## antipolar orthorhombic (Pbca) ZrO2 with Sr on 6.25% of the cation sites and compensating vacancies on 3.12% of the O sites, with the dopants filling adjacent cation planes in turn, normal to the polar phase's c axis, supercell of Zr<sub>30</sub>Sr<sub>2</sub>O<sub>62</sub>, σ<sub>ij</sub> = 0 for all components
LDA results
remark: not checked against measurements
energy difference from the polar Pca2_1 phase, E − E(Pca2_1): -5.1 meV per formula unit

## Hf<sub>0.5</sub>Zr<sub>0.5</sub>O<sub>2</sub> in the monoclinic P21/c phase, Nb substituting on 12.5% of cation sites and N on 6.25% of anion sites, σ = 0, single SQS configuration, Hf<sub>14</sub>Zr<sub>14</sub>Nb<sub>4</sub>O<sub>60</sub>N<sub>4</sub>
PBEsol results
remark: not checked against measurements
energy difference from the polar Pca2_1 phase, E − E(Pca2_1): -67.8 meV per formula unit

## orthorhombic HfO<sub>2</sub> (space group Pbca, antipolar), at its own relaxed lattice constants
r2SCAN results
remark: not checked against measurements
energy difference from the polar Pca2_1 phase, E − E(Pca2_1): -16.0 meV per formula unit

## tetragonal (P42/nmc) ZrO2 with Ga on 3.12% of the cation sites and F on 1.56% of the anion sites, stress-free, one quasi-random Zr31GaO63F cell
LDA results
remark: the same calculation in r2SCAN+rVV10 missed its lab check
energy difference from the polar Pca2_1 phase, E − E(Pca2_1): 1.2 meV per formula unit

## antipolar o-Hf<sub>0.5</sub>Zr<sub>0.5</sub>O<sub>2</sub> (Pbca) with C substituted at 6.25% of the cation sites, σ = 0, single SQS configuration, Hf<sub>15</sub>Zr<sub>15</sub>C<sub>2</sub>O<sub>64</sub>
r2SCAN results
remark: not checked against measurements
energy difference from the polar Pca2_1 phase, E − E(Pca2_1): -6.0 meV per formula unit

## antipolar Pbca ZrO<sub>2</sub> co-doped with 3.12% La and 3.12% Y on the cation sublattice and charge-compensated by 1.56% vacancies on the O sublattice, σ = 0, single SQS configuration, Zr<sub>30</sub>LaYO<sub>63</sub>
r2SCAN+rVV10 results
remark: not checked against measurements
energy difference from the polar Pca2_1 phase, E − E(Pca2_1): -12.1 meV per formula unit

## P42/nmc-phase ZrO<sub>2</sub> whose cation sites are 18.8% Fe and whose O sites are 4.69% vacant, the vacancies compensating the dopant, σ = 0, single SQS configuration, Zr<sub>26</sub>Fe<sub>6</sub>O<sub>61</sub>
HSE06 on r2SCAN+rVV10 geometries results
remark: the same calculation in r2SCAN+rVV10 missed its lab check; the tetragonal cell is distorted, and is tetragonal only on average; an electronic state is unsure
energy difference from the polar Pca2_1 phase, E − E(Pca2_1): -28.3 meV per formula unit

## t-phase HfO<sub>2</sub> (space group P42/nmc) with 3.12 cation% Y and 3.12 cation% Nb, σ = 0, single SQS configuration, Hf<sub>30</sub>YNbO<sub>64</sub>
PBEsol results
remark: the same calculation in r2SCAN+rVV10 missed its lab check
energy difference from the polar Pca2_1 phase, E − E(Pca2_1): 63.8 meV per formula unit

## tetragonal ZrO<sub>2</sub>:Ce (P42/nmc, Ce at 12.5% of cations), σ = 0, single SQS configuration, Zr<sub>28</sub>Ce<sub>4</sub>O<sub>64</sub>
HSE06 on r2SCAN+rVV10 geometries results
remark: the same calculation in r2SCAN+rVV10 missed its lab check
energy difference from the polar Pca2_1 phase, E − E(Pca2_1): 14.8 meV per formula unit

## antipolar orthorhombic (Pbca) Hf0.5Zr0.5O2 with La on 12.5% of the cation sites and Ta on 12.5% of the cation sites, stress-free, one quasi-random Hf12Zr12La4Ta4O64 cell
r2SCAN+rVV10 results
remark: not checked against measurements; the polar phase is strongly distorted
energy difference from the polar Pca2_1 phase, E − E(Pca2_1): -4.7 meV per formula unit

## antipolar orthorhombic (Pbca) Hf0.25Zr0.75O2 with Ce on 6.25% of the cation sites, stress-free, one quasi-random Zr23Hf7Ce2O64 cell
r2SCAN results
remark: not checked against measurements
energy difference from the polar Pca2_1 phase, E − E(Pca2_1): -7.7 meV per formula unit

## orthorhombic antipolar ZrO<sub>2</sub> (space group No. 61, Pbca) containing aluminum on 6.25% and tantalum on 6.25% of its cation sites, σ = 0, single SQS configuration, Zr<sub>28</sub>Al<sub>2</sub>Ta<sub>2</sub>O<sub>64</sub>
LDA results
remark: not checked against measurements
energy difference from the polar Pca2_1 phase, E − E(Pca2_1): 3.2 meV per formula unit